Calculated properties

Dy4Ir7Sb6 [Im-3m, no. 229] was studied in DFT (PBE) (remark: 4f moments left out), where its magnetization M equals 0.00 μB per atom. Within DFT (r2SCAN), TiNiCu [I4mm] is found to have a magnetization M of 0.00 μB per atom. Within DFT (r2SCAN), LiMn2NSn [P4/mmm, no. 123] is found to have a magnetization M of 0.00 μB per atom. EuNb2O6Sr [Fm-3m, no. 225] was studied in DFT (r2SCAN), where its magnetization M equals 0.70 μB per atom. F6PtRu [R-3, no. 148] was studied in r²SCAN+rVV10, where its magnetization M equals 0.00 μB per atom. Cs2S5Sn2 [C2/c, no. 15] was studied in r²SCAN+rVV10, where its magnetization M equals 0.00 μB per atom. CaMgMnN2 [P-3m1, no. 164] was studied in DFT (r2SCAN), where its magnetization M equals 0.00 μB per atom. Within DFT (PBE), MgCuBe [Imma] is found to have a magnetization M of 0.00 μB per atom. Within DFT (r2SCAN), AsCrMnO6 [P312, no. 149] is found to have a magnetization M of 0.00 μB per atom. CdClF [P4/nmm, no. 129] was studied in PBE0, where its magnetization M equals 0.00 μB per atom. Within DFT (r2SCAN), Nb4Se [P42/m, no. 84] is found to have a magnetization M of 0.00 μB per atom. Ga2Ti3 [P4/mbm, no. 127] was studied in DFT (r2SCAN), where its magnetization M equals 0.00 μB per atom. KO3Ru [Pm-3m, no. 221] was studied in r²SCAN+rVV10, where its magnetization M equals 0.00 μB per atom. Bi8Te3 [R-3m] was studied in DFT (PBE), where its magnetization M equals 0.00 μB per atom. INO [C2/m, no. 12] was studied in r²SCAN+rVV10, where its magnetization M equals 0.00 μB per atom. Within HSE06+D3, Mg2SeTe [R32, no. 155] is found to have a magnetization M of 0.00 μB per atom. Within DFT (r2SCAN), GaH5Na2 [I-42d, no. 122] is found to have a magnetization M of 0.00 μB per atom. BaGe2S5 [Fd-3m, no. 227] was studied in DFT (r2SCAN), where its magnetization M equals 0.00 μB per atom. Within DFT (r2SCAN), N6Sc5Ta4 [P-3m1, no. 164] is found to have a magnetization M of 0.00 μB per atom. Within DFT (r2SCAN), BBe3N3 [P63, no. 173] is found to have a magnetization M of 0.00 μB per atom. Within DFT (PBE), Cs2S3Si [C2/m, no. 12] is found to have a magnetization M of 0.00 μB per atom. Within r²SCAN+rVV10, K3O13Si2Ta3 [P-62m, no. 189] is found to have a magnetization M of 0.00 μB per atom. AgF3Li [Pca21, no. 29] was studied in DFT (r2SCAN), where its magnetization M equals 0.00 μB per atom. Fe2La5O12 [C2, no. 5] was studied in r²SCAN+U, where its magnetization M equals 0.37 μB per atom. Within r²SCAN+U, CaMoO3 [Pnma, no. 62] is found to have a magnetization M of 0.00 μB per atom. Within DFT (PBEsol), Hg8MnO [C2/m, no. 12] is found to have a magnetization M of 0.00 μB per atom. Within DFT (r2SCAN), Au2Ba2BiSb [P-6m2, no. 187] is found to have a magnetization M of 0.00 μB per atom. As2BaFe2O8 [P1, no. 1] was studied in r²SCAN+U, where its magnetization M equals 0.00 μB per atom. Zr5Sn3Sb [P63/mcm] was studied in DFT (r2SCAN), where its magnetization M equals 0.00 μB per atom. I4KLi3 [I-42m, no. 121] was studied in DFT (r2SCAN), where its magnetization M equals 0.00 μB per atom. Within DFT (r2SCAN), MgO3Sn [R3c, no. 161] is found to have a magnetization M of 0.00 μB per atom. InMnO6Y2 [Pmc21, no. 26] was studied in r²SCAN+U, where its magnetization M equals 0.00 μB per atom.